Simulation summary

NiY$_2$Sb$_2$ (P6$_3$/mmc, no. 194) by r2SCAN -> resistivity–mean free path product along the worst axis 89.0 ×10⁻¹⁶ Ω m²
Cu$_2$YbSi$_2$ (I4/mmm, no. 139) by r2SCAN -> hyperbolic window width 0.00 eV, mean imaginary part of the interband dielectric function from 800 to 2500 nm 36
In$_2$NbTi$_2$ (C2/m, no. 12) by r2SCAN -> density of states at the Fermi level 0.73 per eV per atom
Ga$_2$ZnCo$_2$ (P4/mbm, no. 127) by r2SCAN -> number of 3d electrons per cobalt atom in filled states 8.0, centre of gravity of the occupied Co 3d states with respect to the Fermi energy -1.92 eV, number of 3d electrons per zinc atom in filled states 10, centre of gravity of the occupied Zn 3d states with respect to the Fermi energy -7.52 eV, number of 4s electrons per gallium atom in filled states 1.2, centre of gravity of the occupied Ga 4s states with respect to the Fermi energy -7.18 eV